Computed values

Within hybrid DFT (HSE06), Cu3ThLaBaSb4 (No. 1) is found to have a calculated smallest direct gap of 0.58 eV.
Ta6Ba3Si4O26 (No. 189) was studied in hybrid DFT (HSE06), where its calculated smallest direct gap equals 4.65 eV.
Ta2HfMg5N8 (No. 2) was studied in HSEsol, where its calculated smallest direct gap equals 2.44 eV, its density equals 7.77 g/cm³ and its decomposition energy ΔEd (compound minus competing phases) equals 12 meV per atom.
Within hybrid DFT (HSE06), Ga3GeSbAs2 (No. 44) is found to have a calculated smallest direct gap of 0.85 eV.